Simulation summary

crystal & space group & method & result \\
\hline
CoGeSe & P21 & DFT-r2SCAN & elastic constant (C11) 252 GPa; elastic constant (C12) 55.9 GPa; elastic constant (C13) 63.2 GPa; elastic constant (C22) 286 GPa; elastic constant (C23) 49.2 GPa; elastic constant (C33) 247 GPa \\
SrZnSn(PO$_{4}$)$_{2}$ & P$\bar{1}$, triclinic & DFT-r2SCAN & elastic constant (C24) -3.6 GPa; elastic constant (C25) -3.2 GPa; elastic constant (C26) -5.7 GPa; elastic constant (C34) 6.5 GPa; elastic constant (C35) -13.1 GPa; elastic constant (C36) -11.9 GPa \\
CuSiF$_{6}$·4H$_{2}$O & P2$_{1}$/c, monoclinic & r2SCAN+rVV10 & elastic constant (C46) -2.6 GPa \\
Cs$_{2}$Li$_{2}$TiSe$_{4}$ & C222, orthorhombic & r2SCAN+rVV10 & elastic constant (C44) 13.4 GPa; elastic constant (C55) 11.2 GPa; elastic constant (C66) 13.6 GPa \\
Ti$_{4}$TaAl$_{5}$ & P4/mmm, tetragonal & DFT-r2SCAN & elastic constant (C11) 250 GPa; elastic constant (C12) 55.6 GPa; elastic constant (C13) 91.4 GPa; elastic constant (C33) 195 GPa; elastic constant (C44) 125 GPa; elastic constant (C66) 40.9 GPa \\
β-copper pyrovanadate & - & DFT-r2SCAN & elastic constant (C46) -9.6 GPa \\
CuTaO$_{3}$ & Pnma, orthorhombic & DFT-r2SCAN & elastic constant (C44) 36.4 GPa; elastic constant (C55) 136 GPa; elastic constant (C66) 50.8 GPa \\
YTiIr$_{2}$Al & I$\bar{4}$m2, tetragonal & DFT-r2SCAN & elastic constant (C11) 177 GPa; elastic constant (C12) 134 GPa; elastic constant (C13) 137 GPa; elastic constant (C33) 233 GPa; elastic constant (C44) 17.6 GPa; elastic constant (C66) 52.0 GPa \\